When AuPt2Zn [No. 119] is calculated with HISS, the V/N is 15.4 Å³ per atom.